DFT results

Crystal & Space group & Method & Calculated band-gap energy [eV] & measured \\
\hline
ZrSSe & P21/m & PBE+D3(BJ) & 0.3 & ZrSSe (P-3m1): band gap 1.46 eV (single crystal, n-type, approximate) \\